Computed values

PBE+D3(BJ) predicts that ScAl<sub>2</sub>B<sub>3</sub>N<sub>6</sub> (space group Amm2) has a calculated min. direct gap of 1.859 eV. HSE06 gives a two-dimensional structure of ZnCdP<sub>2</sub>S<sub>6</sub> (both in-plane lattice constants changed by +2%) a calculated min. direct gap of 3.369 eV. rev-vdW-DF2 predicts that Ga<sub>3</sub>AlB<sub>2</sub>N<sub>6</sub> (space group Amm2) has a calculated min. direct gap of 1.616 eV. GGA-PBEsol predicts that Sc<sub>4</sub>In<sub>2</sub>GaAlN<sub>8</sub> (space group Cm) (uniaxial [010] strain of +1.5%) has a calculated min. direct gap of 1.035 eV.